LaB2O4Cl (space group P-1, triclinic) was studied in r²SCAN+rVV10, where its crystal elongation from the Wulff construction equals 1.25, its flatness of the Wulff polyhedron equals 1.659, its relative area of the most exposed facet family in the Wulff construction equals 46 %, its average surface energy of the equilibrium crystal shape equals 0.64 J/m², its 5 nm particle formation energy equals -2.926 eV/atom and its ECS sphericity equals 0.83.

Hf15WO32 (space group Cm) was studied in DFT (r2SCAN), where its crystallographic density Dx equals 11.75 g/cc, its E_compound − E_competing phases equals 148 meV per atom and its cohesive energy (E_coh) equals 7.60 eV/atom.

Ga4GeSb2Te (space group I-42m, tetragonal) was studied in the study of doping limits (r²SCAN+rVV10, against HSE06's band edges), where its n-type doping limit below the conduction band minimum equals 0.584 eV and its p-type pinning energy relative to the VBM equals -0.04 eV.

RuGe2 (space group C2/m, monoclinic) was studied in DFT (r2SCAN), where its crystallographic density Dx equals 8.76 g/cc, its E_compound − E_competing phases equals 46 meV per atom, its cohesive energy (E_coh) equals 4.91 eV/atom and its D(EF) equals 0.16 per eV per atom.

Within RPBE, the (110) surface of ScZrN2 (space group P4/mmm) is found to have a DFT-RPBE adsorption energy Ead of molecularly adsorbed H2O of -0.32 eV.

La2Hf2O7 pyrochlore was studied in DFT (r2SCAN), where its net magnetization equals 0.00 μ_B/atom.

Within PET-MAD scaled to r²SCAN, in a cluster expansion on structures that the potential relaxed and DFT didn't, CaAl2Ge2 (space group P-3m1, trigonal) (pair: Al Ge) is found to have a fractional antisite occupancy at 1000 K from a cluster expansion fitted to a machine-learning interatomic potential and scaled to DFT of 0.0 % and an ordering energy ΔE_ord (CE of a machine-learned interatomic potential, with scaling to DFT) of 301 meV per atom.

Within DFT (r2SCAN), HfTi3N4 (space group R-3m, rhombohedral) is found to have a crystallographic density Dx of 7.82 g/cc, an E_compound − E_competing phases of 34 meV per atom, a cohesive energy (E_coh) of 6.86 eV/atom and a D(EF) of 0.39 per eV per atom.

Within RPBE, the (0001) surface of hexagonal MnNiGa (space group P63/mmc) (remark: on (0001), next to Mn and Ni) is found to have an activation barrier Ea for dissociating gaseous N2 on the surface, calculated with the RPBE functional of 2.54 eV and a RPBE energy of the N2 dissociation transition state relative to the gas-phase molecule and clean surface of 2.54 eV.

Ba2Au3Zn (space group Pmm2) was studied in DFT (r2SCAN), where its bulk modulus equals 47 GPa.

Within r²SCAN+rVV10, La2Mg7 (space group R-3m, rhombohedral) is found to have an enthalpy of formation of -0.09 eV/atom.

Within the study of a defect (r²SCAN+rVV10, against HSE06's band edges), a hydrogen interstitial in B2CS (space group R3m, rhombohedral) is found to have a defect formation enthalpy at mid-gap EF under the growth conditions most favourable to the defect of 1.48 eV.

KSbClF3 (space group Pbca, orthorhombic) was studied in DFT (r2SCAN), where its ε_STH − ε_VBM equals 2.91 eV, its STH binding energy equals 1.27 eV and its hole polaron hopping barrier equals 0.442 eV.

Within DFT (r2SCAN), Ca4Sb2Te (space group I-42d) is found to have a bulk modulus of 41 GPa.

Experimentally, Ti2S3 (phase not stated) has a density of 3.52 g/cm³. Within DFT (r2SCAN), Ti2S3 (space group C2/m, monoclinic) is found to have a crystallographic density Dx of 3.66 g/cc, an E_compound − E_competing phases of 22 meV per atom, a cohesive energy (E_coh) of 5.25 eV/atom and a D(EF) of 0.61 per eV per atom.

Within G0W0 from r²SCAN (with r²SCAN's spin-orbit coupling added), rhombohedral CdTiO3 is found to have a calculated Eg,dir − Eg (G0W0+SOC) of 0.11 eV.

Within hybrid DFT (HSE06), Na3BS3 (space group C2/c, monoclinic) is found to have a calculated smallest direct gap of 3.72 eV.

BIBO (BiB3O6) was studied in r²SCANh, where its net magnetization equals 0.00 μ_B/atom.

CaNd2Te4 (space group I-42d, tetragonal) was studied in r²SCAN+rVV10, where its shear modulus of elasticity equals 27 GPa and its tensile modulus equals 70 GPa.

Within DFT (r2SCAN), Tm3Al4 (space group Cmcm) is found to have a shear modulus of elasticity of 33 GPa and a tensile modulus of 86 GPa.

CuAl31Bi16P16 (space group C2, monoclinic) was studied in hybrid DFT (HSE06), where its calculated VBM–CBM gap equals 0.42 eV.

Within DFT (PBEsol), FeCoSi2 (space group P21) is found to have a shear modulus of elasticity of 138 GPa and a tensile modulus of 346 GPa.

Within DFT (r2SCAN), Zn2GaAsN4 (space group Pmn21) is found to have an ionisation energy of a hydrogen-like donor of 29.0 meV, an effective Bohr radius of a hydrogenic donor of 24.6 Å and an effective static dielectric constant seen by a point charge of 10.1.

Within DFT (r2SCAN), Zr8C4O3 (space group R-3m, rhombohedral) is found to have a γ (most stable face and termination) of 1.69 J/m².

PdSnF6 (space group R-3, rhombohedral) was studied in DFT (r2SCAN), where its max. atomic moment equals 1.46 μ_B, its μ0M equals 0.00 T and its energy by which FM order is favored over the best competing order equals -5 meV per magnetic atom.

Within DFT (r2SCAN), Lu2WO6 (space group P2/c) is found to have a calculated smallest direct gap of 3.55 eV.

Within DFT (r2SCAN), TlBeAsO4 (space group Pna21) is found to have a net magnetization of 0.00 μ_B/atom.

the LiSnTe2(22-1) surface (space group C2/c, monoclinic) was studied in DFT (r2SCAN), where its work function Φ equals 4.60 eV.

Within DFT (r2SCAN), YMgSn (space group P-62m, hexagonal) is found to have a max. atomic moment of 0.28 μ_B, a μ0M of 0.13 T, a magnitude of the spin polarisation of the Fermi-level density of states of 11 % and an energy by which FM order is favored over the best competing order of 7 meV per magnetic atom.

Within DFT (r2SCAN), Hf6Os7Al16 (space group Fm-3m, cubic) is found to have a V/N of 15.9 Å^3/atom.

Within DFT (r2SCAN), the VAl(111) surface (space group Cmmm, orthorhombic) is found to have a work function Φ of 4.56 eV.

Within DFT (r2SCAN), TmRuZn (space group Imma, orthorhombic) is found to have an enthalpy of formation of -0.46 eV/atom.